PBEsol run on Fe3B7O13Cl in R3c, neutral B vacancy (site 3 of 3), 48-atom cell finished: total spin moment m_s of the cell = 27 μB, largest local magnetic moment (spin contribution) = 3.538 μB
r2SCAN run on ZnRhY in P-62m finished: calculated band gap = 0.00 eV
LAK run on BiSnSbTe4 in P2/m, 2D sheet, 2 layers (remark: doubtful: the k-points may have missed a band edge, or a crossing of bands) finished: conduction-band effective mass = 0.10 m₀
PBEsol run on γ-TaNO, (0 0 1)-oriented surface, 19.2 Å film finished: E_vac − E_CBM = 4.45 eV